r²SCAN + T-matrix run on α-Al₂O₃ (space group R3̄c), Cu atom occupying an Al lattice site (Cu(Al)), q = -2, with off-site relaxation of the copper atom (remark: not checked against measurements; the defect's scattering is probably a little low; a charged defect's resonance can depend on the cell's size) finished: lowest-lying phonon scattering resonance frequency, phase-shift derived, sharp or broad = 2.8 THz
r²SCAN + T-matrix run on zinc-blende BP (space group F4̄3m), Cr atom occupying a B lattice site (Cr(B)), net charge: +1, number of unpaired electrons: 2 (remark: not checked against measurements; leaves out scattering by the defect's spin or reorientation) finished: lowest-lying phonon scattering resonance frequency, phase-shift derived, sharp or broad = 4.2 THz